When the (110) SnNiCuAg surface (space group F4̄3m, no. 216) (t_film = 6.6 Å) is calculated with GGA-PBE, the mean density of states in a window of roughly ±0.2 eV centred on EF is 0.517 states/eV per atom.
We ran GGA-PBE on the (100) TaWSi₄ surface (space group Cmmm, no. 65) (t_film = 4.6 Å) and found that its mean density of states in a window of roughly ±0.2 eV centred on EF is 0.869 states/eV per atom.
We ran PBE+D3(BJ) on a two-dimensional (2D) nanosheet of WTaSe₄ (space group C2/m, no. 12) (3L) and found that its mean density of states in a window of roughly ±0.2 eV centred on EF is 0.535 states/eV per atom.
When the (100) surface of CoFe (space group C2/m) (8.5 Å film) is calculated with GGA-PBE, the mean density of states in a window of roughly ±0.2 eV centred on EF is 0.901 states/eV per atom, the degree of spin polarisation around EF is -67.24 % and the highest spin magnetic moment among all atomic sites is 2.911 Bohr magnetons.
When a two-dimensional (2D) nanosheet of Sn₂SSe₂Te (space group Pm, no. 6) (1 ML) is calculated with rev-vdW-DF2, the mean density of states in a window of roughly ±0.2 eV centred on EF is 0.212 states/eV per atom.
We ran r2SCAN meta-GGA on the (100) NiFe₃P₂ surface (space group Pmn2₁, no. 31) (t_film = 5.3 Å) and found that its mean density of states in a window of roughly ±0.2 eV centred on EF is 0.629 states/eV per atom, its degree of spin polarisation around EF is -21.52 % and its highest spin magnetic moment among all atomic sites is 2.745 Bohr magnetons.
We ran GGA-PBEsol on the (010) TaTiO₄ surface (space group Cmmm, no. 65) (t_film = 6.7 Å) and found that its mean density of states in a window of roughly ±0.2 eV centred on EF is 0.385 states/eV per atom, its degree of spin polarisation around EF is 56.01 % and its highest spin magnetic moment among all atomic sites is 0.689 Bohr magnetons.
We ran GGA-PBEsol on the (110) SnGeSb₂ surface (space group I4̄2d, no. 122) (t_film = 5.7 Å) (remark: doubtful) and found that its mean density of states in a window of roughly ±0.2 eV centred on EF is 0.259 states/eV per atom.
When AgCd (space group P6̄m2, no. 187) is calculated with PBE+D3, the mean density of states in a window of roughly ±0.2 eV centred on EF is 0.306 states/eV per atom and the average Fermi velocity is 12.46 10⁵ m/s.
We ran optB88-vdW on a sheet of ZrSnSe4 (space group P2/m) (2 layers) and found that its mean density of states in a window of roughly ±0.2 eV centred on EF is 0.234 states/eV per atom.
When a slab model of the (100) surface of tantalum trialuminide (thickness ~8 Å, Pd replacing the outermost Al atoms) is calculated with r2SCAN meta-GGA, the mean density of states in a window of roughly ±0.2 eV centred on EF is 0.761 states/eV per atom.
When CoSc₃C₄ (space group Immm, no. 71) is calculated with GGA-PBEsol, the mean density of states in a window of roughly ±0.2 eV centred on EF is 0.376 states/eV per atom.
We ran GGA-PBE on the (11-20) surface of TiS (space group P-6m2) (6.4 Å film) and found that its mean density of states in a window of roughly ±0.2 eV centred on EF is 0.860 states/eV per atom.
We ran GGA-PBEsol on the (100) surface of WP (space group I41md) (4.8 Å film) and found that its mean density of states in a window of roughly ±0.2 eV centred on EF is 0.545 states/eV per atom.
We ran LDA (VWN) on bcc niobium metal and found that its mean density of states in a window of roughly ±0.2 eV centred on EF is 1.471 states/eV per atom and its average Fermi velocity is 5.764 10⁵ m/s.
We ran r2SCAN meta-GGA on the (110) B2 RuZr surface (space group Pm3̄m, no. 221) (t_film = 9.1 Å) and found that its mean density of states in a window of roughly ±0.2 eV centred on EF is 0.726 states/eV per atom.